DFT results

Crystal; Symmetry; Theory; Remark; ΔH_mix relative to TiCl2 (R3m) and TiBr2 (R3m) [meV atom⁻¹]
TiBrCl; Cm; LDA; doubtful: it includes the strain energy of another functional's geometry; 5.105